{"formula": "monoclinic O2Zr", "case": "lanthanum-vacancy pair (La_Zr–Va_O), charge 0, spin 1/2, on the O site with 3 Zr at a mean 2.09 Å, about C1 symmetry, nucleus: O with 3 Zr at 2.09 to 2.16 Å and 1 La at 3.13 Å, 4.63 Å from the atom with the most spin", "xc": "PBEsol on HSE06 geometries", "isotropic part of the ¹⁷O hyperfine tensor [MHz]": -4.40, "¹⁷O dipolar hyperfine coupling T (A∥ = a_iso + 2T) [MHz]": -1.68, "e²qQ/h for ¹⁷O [MHz]": -1.27, "∫(ρ↑ − ρ↓) dV over the atom's Voronoi cell [electrons]": 0.034}
{"formula": "α-Al2O3", "case": "nitrogen-zinc pair (N_O–Zn_Al), charge -1, spin 1/2, about C1 symmetry, nucleus: O with 3 Al at 1.82 to 1.92 Å and 1 Zn at 1.96 Å, 2.9 Å from the atom with the most spin", "xc": "DD-PBE0 on HSE06 geometries", "isotropic part of the ¹⁷O hyperfine tensor [MHz]": -13.8, "¹⁷O dipolar hyperfine coupling T (A∥ = a_iso + 2T) [MHz]": -4.48, "e²qQ/h for ¹⁷O [MHz]": 2.33, "∫(ρ↑ − ρ↓) dV over the atom's Voronoi cell [electrons]": 0.025}
{"formula": "m-HfO2", "case": "niobium-scandium pair (Nb_Hf–Sc_Hf), charge +1, spin 1/2, about C1 symmetry, nucleus: O with 2 Hf at 2.15 to 2.23 Å and 1 Sc at 2.19 Å, with the most spin", "xc": "PBEsol on HSE06 geometries", "isotropic part of the ¹⁷O hyperfine tensor [MHz]": -18.3, "¹⁷O dipolar hyperfine coupling T (A∥ = a_iso + 2T) [MHz]": -72.6, "e²qQ/h for ¹⁷O [MHz]": -7.74, "∫(ρ↑ − ρ↓) dV over the atom's Voronoi cell [electrons]": 0.497}
{"formula": "α-quartz O2Si", "sg": "P3221, no. 154", "case": "iridium incorporated on the silicon sublattice, charge -1, spin 1, about C2 symmetry, nucleus: O with 2 Si at 1.60 to 1.62 Å, 4.34 Å from the atom with the most spin, mean of 2 alike", "xc": "r²SCAN on HSE06 geometries", "remark": "in a test radical the isotropic part was over 25% off the all-electron value", "isotropic part of the ¹⁷O hyperfine tensor [MHz]": -1.62, "¹⁷O dipolar hyperfine coupling T (A∥ = a_iso + 2T) [MHz]": -0.46}
{"formula": "zircon (O4SiZr)", "case": "fluorine-phosphorus pair (F_O–P_Si), charge -1, spin 1/2, about C1 symmetry, nucleus: O with 1 Si at 1.62 Å and 2 Zr at 2.12 to 2.33 Å, 2.33 Å from the atom with the most spin", "xc": "DD-PBE0 on HSE06 geometries", "remark": "this charge is never the stable one", "isotropic part of the ¹⁷O hyperfine tensor [MHz]": -7.65, "¹⁷O dipolar hyperfine coupling T (A∥ = a_iso + 2T) [MHz]": -0.95, "e²qQ/h for ¹⁷O [MHz]": -2.99, "∫(ρ↑ − ρ↓) dV over the atom's Voronoi cell [electrons]": 0.013}
{"formula": "rutile O2Ti", "sg": "P42/mnm, no. 136", "case": "yttrium incorporated on the titanium sublattice, charge 0, spin 1/2, about C1 symmetry, nucleus: O with 3 Ti at 1.92 to 2.05 Å, 2.75 Å from the atom with the most spin", "xc": "PBEsol on HSE06 geometries", "isotropic part of the ¹⁷O hyperfine tensor [MHz]": -2.92, "¹⁷O dipolar hyperfine coupling T (A∥ = a_iso + 2T) [MHz]": -5.57, "∫(ρ↑ − ρ↓) dV over the atom's Voronoi cell [electrons]": 0.035}
{"formula": "tetragonal rutile O2Sn", "case": "zinc-hydrogen pair (Zn_Sn–H_i), charge 0, spin 1/2, about C1 symmetry, nucleus: O with 2 Sn at 2.15 to 2.16 Å and 1 Zn at 2.35 Å, with the most spin", "xc": "r²SCAN on HSE06 geometries", "remark": "in a test radical the isotropic part was over 25% off the all-electron value", "isotropic part of the ¹⁷O hyperfine tensor [MHz]": -96.9, "¹⁷O dipolar hyperfine coupling T (A∥ = a_iso + 2T) [MHz]": -120}
{"formula": "ordered Hf0.5Zr0.5O2", "sg": "Pc, no. 7", "case": "gallium-hydrogen pair (Ga_Hf–H_i), polar orthorhombic phase, Hf and Zr in alternate (001) planes, charge -1, spin 1/2, about C1 symmetry, nucleus: O with 1 H at 1.02 Å, 2 Zr at 2.17 to 2.29 Å and 1 Hf at 2.19 Å, 2.91 Å from the atom with the most spin", "xc": "r²SCAN on HSE06 geometries", "remark": "this charge is never the stable one; in a test radical the isotropic part was over 25% off the all-electron value", "isotropic part of the ¹⁷O hyperfine tensor [MHz]": -75.7, "¹⁷O dipolar hyperfine coupling T (A∥ = a_iso + 2T) [MHz]": -14.0}
{"formula": "rutile GeO2", "sg": "P42/mnm", "case": "Pt on Ge's site, charge +1, spin 1/2, about D2h symmetry, nucleus: O with 3 Ge at 1.88 to 1.90 Å, 3.92 Å from the atom with the most spin, mean of 8 alike", "xc": "PBEsol on HSE06 geometries", "isotropic part of the ¹⁷O hyperfine tensor [MHz]": -0.21, "¹⁷O dipolar hyperfine coupling T (A∥ = a_iso + 2T) [MHz]": -0.93, "e²qQ/h for ¹⁷O [MHz]": 7.78, "∫(ρ↑ − ρ↓) dV over the atom's Voronoi cell [electrons]": 0.005}
{"formula": "β-Ga2O3", "sg": "C2/m", "case": "Os on Ga's site, charge +1, spin 1, on the Ga site with 6 O at a mean 2.00 Å, about Cs symmetry, nucleus: O with 2 Ga at 1.86 to 1.97 Å and 1 Os at 1.99 Å, 1.99 Å from the atom with the most spin, mean of 2 alike", "xc": "PBEsol on HSE06 geometries", "isotropic part of the ¹⁷O hyperfine tensor [MHz]": -3.87, "¹⁷O dipolar hyperfine coupling T (A∥ = a_iso + 2T) [MHz]": -7.80, "e²qQ/h for ¹⁷O [MHz]": 4.43, "∫(ρ↑ − ρ↓) dV over the atom's Voronoi cell [electrons]": 0.102}